Calculated properties

wurtzite aluminum nitride (space group P6_3mc, no. 186), H(i)-Hf(Al), charge +1, spin 1/2, about Cs symmetry, nucleus: Hf with 5 N at 2.03 to 2.92 Å and 1 H at 2.08 Å, part of the defect, 2.08 Å from the atom with the most spin by HSE06 (remark: this charge is never the stable one; the isotropic part lacks core polarization) → isotropic hyperfine coupling constant of ¹⁷⁷Hf -21.8 MHz, ¹⁷⁷Hf dipolar HFC A_dip (A∥ = A_iso + 2A_dip) 11.6 MHz
Si-centred dangling bond with O₂Si back-bonds near the interface of SiO2 grown on Si(111), 1.4 Å into the amorphous SiO2 from interface 1, total charge 0, reaction: Si• + HCl → Si-Cl + H by r2SCAN+rVV10 (remark: one path at one site in one model; the released atom ends up bonded, not free; the start was held apart, and is no minimum; the path dips below its start; not checked against measurements) → energy of the reaction-path starting point relative to the neutral dangling bond and HCl at infinite separation 0.02 eV
zirconium diboride (space group P6/mmm, no. 191), vacancy-assisted gold migration, substitutional on the Zr site, paired with a Zr vacancy, chemical potentials limited by the elemental phases or spontaneous vacancy formation, competing compounds neglected by RPBE on r2SCAN geometries (remark: the same calculation in r2SCAN missed its lab check; may not be converged with the cell's size; diffusion in real samples may be far faster) → Zr-rich activation energy for diffusion via equilibrium vacancies 9.08 eV, B-rich activation energy for diffusion via equilibrium vacancies 6.09 eV
SiO2(101) (α-cristobalite, 4.9 single silanols/nm²), band of the antisymmetric deformation of CH3 bonded to Si (4 modes per cell) at the reacting site after the step O-H* + SiMe3(NEt2) → O-SiMe2(NEt2)* + CH4, supercell cross-section 1.6 nm² by PBEsol (remark: not checked against measurements; the product may have lower forms; rough, from few k-points) → integrated IR absorption intensity per cell, summed over both in-plane polarisations 7.7 km/mol
a Ge dangling bond (backed by three Si) near the interface of SiO2 on relaxed Si0.75Ge0.25(001), 0.5 Å into the Si0.75Ge0.25 from interface 2, total charge 0, reaction: Ge• + HCl → Ge-Cl + H by r2SCAN (remark: one path at one site in one model; the released atom ends up bonded, not free; not checked against measurements) → E_a,fwd 0.82 eV, E_a,rev 0.74 eV, reaction energy 0.08 eV
bare diamond(100), with symmetric dimers (2×1), etch step XeF2(g) → F (on 1 C) + XeF (on 1 C) (XeF2 breaking its Xe-F bond), 1.01 nm² cell by transition-state theory on rev-vdW-DF2//r2SCAN+rVV10 (remark: not checked against measurements; its electronic state is in doubt; r2SCAN+rVV10's magnetism here may be an artefact) → log10 of the forward rate per vacant site (s⁻¹) from the gas at a reactant partial pressure of 1 Torr and 600 °C 4.3
HCOOH* → CHOH* + O* step on the (111) facet of Rh precovered with 1.3 hfac per nm², 1.57 nm² cell, hfac: hexafluoroacetylacetonate by optB88-vdW//rev-vdW-DF2 (remark: the same calculation in rev-vdW-DF2 missed its lab check on clean surfaces' barriers; the barrier may be too high, as the path starts above the reactants' lowest state) → activation energy from the adsorbed reactant 1.06 eV, reverse activation energy relative to the separately adsorbed products 0.83 eV
a-In-Zn-O (cation ratio In:Zn = 1:5), O atom (bonded to 2 In and 2 Zn; 2.86 Å from the defect) at an O vacancy (charge +2; the missing O was bonded to 4 Zn; nearest metals Zn at 2.2 Å, Zn at 2.2 Å, Zn at 2.3 Å, Zn at 2.6 Å and In at 2.9 Å) by r2SCAN (remark: such values missed their lab check; a learned potential made the glass) → C_Q(¹⁷O) 3.92 MHz, η (EFG) 0.64
interstitial O atom in the vicinity of the a-Al2O3/a-InGaZnO4 interface, 4.1 Å into the amorphous InGaZnO4 from interface 2, bonded to 1 Ga + 1 O + 1 Zn at charge 0, bonded to 1 Al + 2 In + 1 Zn at charge -2, Fermi level at the VBM of amorphous InGaZnO4, against O2 molecules by r2SCAN (remark: one site in one model; not converged with the cell's size; its depth differs with its charge; not checked against measurements) → formation energy, charge state -1 1.62 eV
the aqueous oxidation of the Si-Si bond of SiH-Si at a corner of a ten-atom cage cut from silicon and capped with H, as on a (111) face (a cluster model of silicon) by H2O2 with F⁻, 3 further explicit waters, etchant at 1 mol/L, its parts already together, multistep oxidation by ωB97M-V/SMD//B3LYP-D4 (remark: this method missed its lab check) → contribution of the gas-phase electronic energy to Δ‡G at T = 25 °C -45.9 kJ mol⁻¹, continuum solvation term of the activation Gibbs energy ΔG‡ at 25 °C 98.2 kJ mol⁻¹, zero-point energy contribution to the Gibbs free energy of activation at 25 °C -3.3 kJ mol⁻¹, thermal enthalpy term in the activation free energy at 25 °C 1.5 kJ mol⁻¹, −TΔS‡ at 25 °C 52.5 kJ mol⁻¹
tetragonal strontium titanium oxide, H(i)-Al(Ti), charge +1, spin 1/2, about C1 symmetry, nucleus: Al with 6 O at 1.85 to 2.06 Å and 1 H at 2.06 Å, part of the defect, 1.89 Å from the atom with the most spin by r2SCAN on HSE06 geometries (remark: some of the distortion may be the host's own) → quadrupole coupling constant C_Q(²⁷Al) 4.65 MHz, net spin within the atom's Voronoi cell -0.010 electrons
second transition state in the aqueous cleavage of the Si-C bond of Si(OH)F2-CH2SiH3 (a cluster model of SiC or SiCO) by F⁻ with NH4⁺, 3 further explicit waters, etchant at 1 mol/L, its parts already together, associative path; at this point: Si-O forms, Si-C breaks and H transfer by B3LYP-D4/C-PCM → Si-C bond distance (bond to the leaving group) 2.228 Å, unsigned wavenumber of the imaginary mode 1424 1/cm, Si-O distance (forming bond) 1.865 Å, ∠(incoming group···central atom–leaving group) 77 deg